Computed values

Te replacing O (Te_O) in monoclinic HfO2 (P21/c) (at the O site with 3 Hf neighbors (average distance 2.08 Å), spin moment 0 μB in the 0 charge state and 1 μB in the -1 charge state) was studied in r2SCAN + one-dimensional multiphonon theory with HSE06 coupling (remark: from an extrapolated curve; near or past the s-wave limit, so it only shows fast capture; such values missed their lab check badly, and real capture can be far faster), where its σn(T = 300 K) for direct multiphonon capture of an electron at a defect of charge 0 equals 4.1e-16 cm².